First-principles data

## Ti₂S₃Se, two-dimensional crystal, +2% uniaxial strain along the shortest lattice vector
revPBE results
ionisation energy: 6.25 eV

## SnSSe, sheet, +0.8% biaxial strain in its plane
r2SCAN+rVV10 results
remark: doubtful
ionisation energy: 6.69 eV

## InTe, two-dimensional crystal
PBE+D3(BJ) results
ionisation energy: 5.46 eV

## W₂S₃Se, two-dimensional crystal
PBEsol results
remark: doubtful
ionisation energy: 5.37 eV